crystal  case  method  remark  C_Q(⁶⁷Zn) [MHz]  ηQ
amorphous InGaZnO4 of low density (5.53 g/cm³)  Zn atom (bonded to 4 O; to 5 O without the defect; 3.73 Å from the defect) at an O vacancy holding one H (charge -1; as H on metal; the missing O was bonded to 4 In; nearest metals In at 1.9 Å, In at 2.0 Å, In at 2.5 Å, In at 2.7 Å and Ga at 3.6 Å)  r2SCAN  such values missed their lab check; a learned potential made the glass; metals trap two of the electrons, and in HSE06 such forms are almost never as stable as charge +1; includes a lasting rearrangement of the glass  12.8  0.71